Computed values

Calculations on Tl2MgBrCl3 [Immm, no. 71] with r2SCAN+rVV10 yield a me*[100] of 0.34 m0, an electron effective mass along the b axis of 0.53 m0 and an electron effective mass me* along the c direction of 45 m0.
With r2SCAN+U+rVV10, we obtain for TlCuVCl5 (thallium copper vanadium chloride) [C2/c, no. 15] a CB effective mass me* at 14° from the a* direction of 1.9 m0, an electron effective mass along the b axis of 3.9 m0 and an electron effective mass along a direction 14° from [001] of 11 m0.
With r2SCAN+rVV10, we obtain for NpHBr5 [C2/c, no. 15] an effective mass of electrons in the [101] direction of 3.4 m0.
Calculations on Li5NpN4 (lithium neptunium nitride) [Immm, no. 71] with r2SCAN yield a me*[100] of 2.6 m0, an electron effective mass along the b axis of 5.3 m0 and an electron effective mass me* along the c direction of 17 m0.
With r2SCAN+rVV10, we obtain for Ba2MgS3 [Pnma] an electron effective mass along the b axis of 0.37 m0, a me*[100] of 0.77 m0 and an electron effective mass me* along the c direction of 0.86 m0.
With r2SCAN+rVV10, we obtain for Na2ZrCl6 [R-3] an in-plane (ab) electron effective mass of 4.8 m0 and an electron effective mass me* along the c direction of 32 m0.
With r2SCAN+rVV10, we obtain for NaHAt [P-1] a me* at 16° from the ab-plane normal of 0.40 m0, an electron effective mass along a direction 9° from [100] of 0.59 m0 and an electron effective mass at 20° from the normal to the ac plane of 0.81 m0.
With r2SCAN+rVV10, we obtain for C10H18 [P21/c] an electron effective mass along the b axis of 1.6 m0, an electron effective mass along a direction 12° from [100] of 1.8 m0 and a me* at 12° from the ab-plane normal of 12 m0.
Calculations on WTeCl9 [P-1, no. 2] with r2SCAN+U+rVV10 yield an electron effective mass along a direction 9° from [1−11] of 3.5 m0, an electron effective mass along a direction 28° from [11−1] of 7.0 m0 and an electron effective mass along a direction 13° from [011] of 44 m0.
With r2SCAN, we obtain for RaAg2GeS4 [I-42m, no. 121] an in-plane (ab) electron effective mass of 0.21 m0 and an electron effective mass me* along the c direction of 0.29 m0.
With r2SCAN, we obtain for Sr(ClO3)2 [Fdd2, no. 43] a me*[100] of 2.0 m0, an electron effective mass along the b axis of 2.6 m0 and an electron effective mass me* along the c direction of 2.9 m0.
With r2SCAN+U+rVV10, we obtain for Fe7Sb10O18Br8 [P-1, no. 2] a conduction-band effective mass at 6° to the b direction of 0.72 m0, an electron effective mass along a direction 20° from [100] of 3.7 m0 and a me* at 2° from the ab-plane normal of 40 m0.
With r2SCAN+rVV10, we obtain for anti-Ruddlesden-Popper Sr4P2O an in-plane (ab) electron effective mass of 0.25 m0 and an electron effective mass me* along the c direction of 0.88 m0.
Calculations on Gd2NpN4 (gadolinium neptunium nitride) [Pbam, no. 55] with r2SCAN yield an electron effective mass me* along the c direction of 0.87 m0, a me*[100] of 0.95 m0 and an electron effective mass along the b axis of 8.9 m0.
With r2SCAN+rVV10, we obtain for Sr2TeSe [R3m, no. 160] an in-plane (ab) electron effective mass of 0.46 m0 and an electron effective mass me* along the c direction of 0.90 m0.
With r2SCAN+rVV10, we obtain for C12H9Cl4NO [P-1, no. 2] an electron effective mass along a direction 10° from [101] of 30 m0 and an electron effective mass along a direction 4° from [1−1−1] of 42 m0.
Calculations on ZrSnSeS3 [Pmn21, no. 31] with r2SCAN+rVV10 yield an electron effective mass along the b axis of 0.29 m0, a me*[100] of 0.49 m0 and an electron effective mass me* along the c direction of 8.4 m0.
With r2SCAN+rVV10, we obtain for SbOBr [C2/m, no. 12] an electron effective mass along a direction 13° from [100] of 0.19 m0, an electron effective mass along the b axis of 1.4 m0 and a me* at 13° from the ab-plane normal of 1.6 m0.
Calculations on Ba3P2S8 [R-3m, no. 166] with r2SCAN+rVV10 yield an in-plane (ab) electron effective mass of 0.38 m0 and an electron effective mass me* along the c direction of 0.64 m0.
Calculations on Ag3IO6 [C2/m, no. 12] with r2SCAN yield an electron effective mass along the b axis of 1.1 m0, a me* at 4° from the ab-plane normal of 1.1 m0 and an electron effective mass along a direction 4° from [100] of 13 m0.
With r2SCAN, we obtain for Rb2Zn3SiP4 [C222, no. 21] an electron effective mass me* along the c direction of 0.19 m0, a me*[100] of 0.20 m0 and an electron effective mass along the b axis of 43 m0.
Calculations on Na2AgP2O7 [C2/c, no. 15] with r2SCAN yield an electron effective mass along a direction 13° from [100] of 27 m0 and a me* at 13° from the ab-plane normal of 41 m0.
With r2SCAN, we obtain for KCoZnH6 (potassium cobalt zinc hydride) [P312, no. 149] an in-plane (ab) electron effective mass of 1.2 m0 and an electron effective mass me* along the c direction of 1.5 m0.
Calculations on V3O4F2 [Pc] with r2SCAN+U yield a CB effective mass me* at 11° from the a* direction of 1.7 m0, an electron effective mass along the b axis of 2.5 m0 and an electron effective mass along a direction 11° from [001] of 5.9 m0.
With r2SCAN+rVV10, we obtain for C14H12O5 [P-1, no. 2] an electron effective mass along a direction 13° from [011] of 6.3 m0, an electron effective mass along a direction 17° from [11−1] of 12 m0 and an electron effective mass along a direction 18° from [1−11] of 16 m0.
With r2SCAN+rVV10, we obtain for CsTl3Se2 (cesium thallium selenide) [C2/m, no. 12] an electron effective mass along a direction 7° from [001] of 0.31 m0, a CB effective mass me* at 7° from the a* direction of 0.49 m0 and an electron effective mass along the b axis of 0.51 m0.
With r2SCAN+U, we obtain for Sr2MnGe2O7 melilite an in-plane (ab) electron effective mass of 0.43 m0 and an electron effective mass me* along the c direction of 0.44 m0.
With r2SCAN, we obtain for Li14Mn2S9 [P-3] an in-plane (ab) electron effective mass of 1.1 m0 and an electron effective mass me* along the c direction of 1.3 m0.
With r2SCAN+rVV10, we obtain for Rb4Ag2BiSb (rubidium silver bismuth antimonide) [Amm2, no. 38] a me*[100] of 0.23 m0, an electron effective mass along the b axis of 0.32 m0 and an electron effective mass me* along the c direction of 0.39 m0.
With r2SCAN, we obtain for BaMgMnS3 [Cmcm] a me*[100] of 0.48 m0, an electron effective mass along the b axis of 0.79 m0 and an electron effective mass me* along the c direction of 0.95 m0.
Calculations on Cs2PO3F [Pnma, no. 62] with r2SCAN yield a me*[100] of 0.42 m0, an electron effective mass along the b axis of 0.48 m0 and an electron effective mass me* along the c direction of 0.49 m0.
Calculations on C17H8Br2F4O2 [P-1, no. 2] with r2SCAN+rVV10 yield a me*[100] of 1.7 m0 and an electron effective mass at 4° from the normal to the ac plane of 8.1 m0.